Simulation summary

the gas-phase dissociative ionization e⁻ + HCOOMe → OCH3⁺ (rearranged) + HCO + 2 e⁻ (parent molecule: methyl formate) was studied in B2GP-PLYP-D3(BJ)//ωB97X-D3(BJ) (remark: this method's mean absolute error is over its lab check's limit), where its 0 K thermochemical threshold energy equals 11.36 eV.
interstitial H at the Σ5(210)[001] STGB in CsCl-type RuAl (2.51 solute atoms per nm²) was studied in r2SCAN + Landauer transport (remark: this method missed its lab check on pure metals' clean boundaries; may not be converged), where its solute contribution to the specific grain boundary resistance equals 0.22 fΩ m², its AR equals 2.03 fΩ m², its mean electron reflectivity equals 73.1 % and its ballistic Landauer conductance per unit area equals 0.3603 ×10¹⁵ S/m².
a single Li adatom on suspended graphene with one C vacancy, biaxially stretched by 2% was studied in r2SCAN+rVV10 (remark: this method missed its lab check), where its maximum binding energy over all sites, relative to the free atom (positive = bound) equals 3.05 eV, its transition-state energy for penetration relative to the free atom equals -0.66 eV, its ΔE at the most stable site vs. bulk Li equals -1.43 eV and its E_f of the penetration transition state (μ_Li = bulk Li) equals 0.96 eV.
Within r2SCAN meta-GGA, a defect pair of an As substitutional on N and the Ga vacancy in GaN (net spin 1 μB at charge 0 and 0 μB at charge -1) (remark: the same atoms are lower as another defect; it has rearranged away from the named sites; one charge is never the lowest (negative U); from an extrapolated curve; such values missed their lab check) is found to have a reorganisation energy λ for q = -1, starting at the q = 0 equilibrium geometry of 2.44 eV.
Within r2SCAN meta-GGA, an O atom (bonded to 1 In and 2 Ga at 1.86 to 2.22 Å) in a-In–Ga–Zn–O with cation ratio In:Ga:Zn = 1:3:2 (defect-free, quenched sample 4) (remark: such values missed their lab check; a learned potential made the glass) is found to have a C_Q(¹⁷O) of 5.68 MHz and an electric field gradient asymmetry parameter of 0.66.
Within HSE06 on r2SCAN geometries, an O atom (neighbours Ga at 1.90 Å (which has 4 O), Ga at 1.96 Å (4 O), In at 2.27 Å (5 O), In at 2.32 Å (5 O); 2.5 Å from the defect) at an O vacancy (charge +2; the missing O was bonded to 1 In and 2 Ga; nearest metals In at 2.1 Å, Ga at 2.2 Å, Ga at 2.3 Å, Ga at 2.7 Å and Ga at 3.2 Å) in a-InGaO (In:Ga = 1:1) (remark: such values missed their lab check; a learned potential made the glass; includes a lasting rearrangement of the glass; the sign means little, as η is near 1) is found to have a C_Q(¹⁷O) of -1.88 MHz and an electric field gradient asymmetry parameter of 0.92.
Within scalar-relativistic r2SCAN, the Kr–Sb pair (neutral atoms, isolated) (lowest electronic state found, spin-unrestricted) is found to have a net number of unpaired spins at a separation of 2.2 Å of 1, a net number of unpaired spins at a separation of 2.4 Å of 1, a net number of unpaired spins at a separation of 2.6 Å of 3, a net number of unpaired spins at a separation of 2.8 Å of 3, a net number of unpaired spins at a separation of 3 Å of 3 and a net number of unpaired spins at a separation of 3.25 Å of 3.
Within r2SCAN+rVV10, SiH(NMe2)3 adsorbed on Si(100)-(2×1), with one NH2 and one H on each dimer, and every NH2 on the same side of the row (coverage 0.85 per nm², intact) is found to have a Bader charge on the adsorbate (net, positive for electron loss) of -0.02 e and an adsorption-induced vacuum level shift of 0.04 eV.
Within PBEsol ΔSCF on r2SCAN+rVV10 geometries, a C atom (bonded to 2 H and 2 C; the higher in binding energy of 2 such) of gaseous butanethiol (BuSH) (isolated molecule) is found to have a C 1s CEBE (vs. vacuum, calibrated to one measured line) of 290.76 eV and an EB(C 1s) − EB(C 1s of C bonded to 4 H in gas-phase CH4) of -0.08 eV.
Within r2SCAN meta-GGA, fcc-Ir(111)/C/fcc-Ir(111) with an interfacial C areal density of 6.9 nm⁻² (listed from the bottom up, close-packed rows parallel, the two leads aligned) (remark: this method missed its lab check; an idealized interface) is found to have a lowest work of separation over all cuts of 3.53 J m⁻².
Pca2₁ Hf0.5Zr0.5O2 with 6.25% Be on cation sites, compensated by vacancies on 3.12% of O sites (stress-free, one quasi-random Hf15Zr15Be2O62 cell) was studied in DFT-LDA (remark: not checked against measurements), where its a-axis lattice parameter equals 5.182 Å, its b equals 4.995 Å and its lattice parameter c equals 5.035 Å.
the fcc Ir(111) / 6 atomic planes of Ta-terminated anti-CdI2-type Ta2N(0001) / fcc Ir(111) junction (listed from the bottom up, matched at 9:7:9 surface cells, strained by up to 0.2%, each crystal's close-packed rows turned from the last one's by 19° then 19°, the two leads aligned) was studied in r2SCAN meta-GGA (remark: this method missed its lab check; an idealized interface), where its W_adh (Ta2N/upper Ir) equals 5.93 J m⁻².
Within PBE0-D3(BJ)//ωB97X-D3(BJ), the process e⁻ + InCl2(NH3) → InCl2⁻ + NH3 (DEA, gas phase) (remark: not checked against measurements) is found to have a 0 K thermochemical threshold energy of -2.33 eV.
An O atom (neighbours Ga at 1.84 Å (which has 4 O), In at 2.11 Å (5 O), In at 2.22 Å (5 O)) in a-In–Ga–Zn–O with cation ratio In:Ga:Zn = 2:2:1 (defect-free, quenched sample 6) was studied in HSE06 ΔSCF on r2SCAN geometries (remark: not checked against measurements; a learned potential made the glass), where its O 1s XPS binding energy shift vs. the mean over O atoms in the defect-free film equals -0.06 eV.
The reaction Ga* + 3 F* + 2 CH4(g) → Ga vacancy + GaF(CH3)2(g) + 2 HF(g) at a top Ga atom (originally bonded to 6 F) on GaF3(01-12) (6-fold coordinated site) (2.01 nm² cell) was studied in HSE06-D3(BJ)//r2SCAN+rVV10 (remark: r2SCAN+rVV10 missed its lab check on which materials etch), where its energy change of the overall reaction per etched atom equals 5.52 eV.
Within HSE06 on r2SCAN geometries, a Zn atom (bonded to 5 O at 1.98 to 2.35 Å) in a-In–Ga–Zn–O with cation ratio In:Ga:Zn = 5:1:3 (defect-free, quenched sample 1) (remark: such values missed their lab check; a learned potential made the glass; the sign means little, as η is near 1) is found to have a ⁶⁷Zn NMR quadrupolar coupling parameter C_Q of 18.3 MHz.